DFT results

Task: estimate the rev-vdW-DF2+SOC result for S2 Se6 Sn3 Ta1 in P2/m, no. 10.
Answer: density of states within about 0.4 eV of the Fermi energy 0.257 states/eV per atom